Within DFT-LDA, triclinic In4AsPO10 (P1) is found to have a formation energy referenced to the P-1 phases of In2PO5 and In2AsO5 of 3.592 meV atom⁻¹.